Simulation summary

Rb2CaMgI6 [Fm-3m] was studied in r2SCAN+rVV10, where its net spin moment equals 0.00 μB/atom.